Simulation summary

[rev-vdW-DF2//r2SCAN+rVV10] bare W(110) slab, reaction [C5H7O2]* + MoOCl4 → Cl* + [C5H7O2]MoOCl3* at a full inhibitor layer of acetylacetone (enol) (bound by Hacac → C5H7O2* + ½ H2; 2.7 per nm²), 1.48 nm² cell (remark: not checked against measurements; other bonds change too): reaction energy (from the separated reactants to the adsorbed products) = -1.10 eV
[optB88-vdW//r2SCAN+rVV10] methylated amorphous SiO2 (a model of SiOCH), with 2.8 Si-CH3 and 1.4 OH per nm², carrying the product of O-H* + Ru(EtCp)2 → O-Ru(EtCp)* + EtCpH, reaction Ru(EtCp)* + H2 → RuH* + EtCpH, 1.45 nm² cell (remark: not checked against measurements; one patch of a glass that a learned potential made; the precursor's own reaction is doubtful; the slab may have a lower form): reaction energy (from the separated reactants to the adsorbed products) = 1.32 eV, reaction energy (from the separated reactants to the separated products) = 3.49 eV, reaction energy (from the separated reactants to the separated products, with the surface annealed) = 3.36 eV, desorption energy of the gaseous product = 2.17 eV
[rev-vdW-DF2] reaction PhEt* → cyclo[C(CHCH3)CHCHCHCHCH]* + H* on Ru(0001), PhEt: ethylbenzene (remark: not checked against measurements): reaction energy (each species adsorbed separately) = -0.61 eV
[rev-vdW-DF2//r2SCAN+rVV10] bare TiN(100), reaction [C4H10O3P]* + Mo(cht)(CO)3 → [C4H10O3P]Mo(cht)(CO)2* + CO (Mo(cht)(CO)3 = tricarbonyl(cycloheptatriene)molybdenum) at a full inhibitor layer of butylphosphonic acid (bound by BuPO3H2 → PC4H10O3* + ½ H2; 5.6 per nm²), less one molecule per cell,, 1.78 nm² cell (remark: not checked against measurements; a spectator ligand has slipped on or left its metal): reaction energy (from the separated reactants to the adsorbed products) = 2.97 eV, reaction energy (from the separated reactants to the separated products) = 3.01 eV
[RPBE//rev-vdW-DF2] decomposition of surface-bound SiH4 to surface-bound SiH3 and H on Mo(110) with 10.7 coadsorbed O atoms per nm², 1.12 nm² cell (remark: not checked against measurements; an adsorbed state may be short-lived; it may split as it lands; the layer rearranges into a lower form than its reference; the layer rearranges into a higher form than its reference, and a lower one may exist; the layer has a lower arrangement that the search missed): reaction energy (each species adsorbed separately) = -0.77 eV
[RPBE//rev-vdW-DF2] the reaction CH3NH2* → CH2NH2* + H* on Rh(111) (remark: not checked against measurements): reaction energy (each species adsorbed separately) = 0.13 eV
[r2SCAN+rVV10//rev-vdW-DF2] the reaction AlH2(N(CH3)2)* → AlH(N(CH3)2)* + H* on Al/Ir-terminated IrAl(110) (remark: this method puts whole depositions too far uphill; a bond is so stretched that an adsorbate may be little more than its pieces): reaction energy (each species adsorbed separately) = -0.18 eV
[r2SCAN+rVV10//rev-vdW-DF2] elementary step SiCl4* + * → SiCl3* + Cl* on NiSi2(111) with Si termination (remark: not checked against measurements): reaction energy (each species adsorbed separately) = -1.16 eV
[rev-vdW-DF2] reaction SiI* → I* + Si* on Si/Ti-terminated C54-TiSi2(131) (axes a < b < c) (remark: not checked against measurements; the surface itself rearranges): reaction energy (each species adsorbed separately) = -1.19 eV
[rev-vdW-DF2] reaction MoCl* + H* → Mo* + HCl* on Mo/N-terminated β-Mo2N(001) (remark: this method puts whole depositions too far uphill): reaction energy (each species adsorbed separately) = 2.43 eV
[r2SCAN+rVV10//rev-vdW-DF2] reaction Ir(MeCp)(chd)* + O* → Ir(chd)* + cyclo[C(CH3)(O)CHCHCHCH]* on Ir(111), chd: 1,3-cyclohexadiene (remark: this method puts whole depositions too far uphill): reaction energy (each species adsorbed separately) = -2.70 eV
[rev-vdW-DF2//r2SCAN+rVV10] bare Cu(111), reaction RuO4 → RuO3* + O* at a full inhibitor layer of pivalic acid (bound by tBuCOOH → C5H9O2* + ½ H2; 3.4 per nm²), 1.48 nm² cell (remark: not checked against measurements; the inhibitors move aside, over an unknown barrier): reaction energy (from the separated reactants to the adsorbed products) = -1.77 eV
[ωB97M-V//r2SCAN+rVV10] Si(001)-(2×1):H surface, apart from the reacting sites, reaction SiH2Cl* → SiH* + HCl(g) (elimination from an adsorbed fragment; the group's Cl leaves with one of its own H atoms) at the two atoms of one dimer (Si-SiH2Cl and Si-H), 2.36 nm² cell (remark: not checked against measurements): reaction energy (to the separated products) = 2.85 eV, reaction energy (to the adsorbed products, before desorption) = 2.66 eV, desorption energy of the gaseous product = 0.19 eV